With r2SCAN+rVV10, we obtain for the Si_S defect in galena (lead monosulfide) (remark: this charge state isn't settled) a local magnetic moment on the Si atom in charge state -1, within its PAW sphere of 0.10 Bohr magnetons.